DFT results

Calculations on the solute Bi on the (111) surface of Cu (Fm-3m) (unreconstructed, with the B step (close-packed, with a triangular microfacet), on the vicinal (332) surface with terraces 11.7 Å wide, one Bi per 7.6 Å of step, with Bi as an adatom on the terrace, in an hcp hollow) with DFT-PBEsol yield a height above the unrelaxed terrace of 2.05 Å and a shortest Bi-Cu distance of 2.58 Å.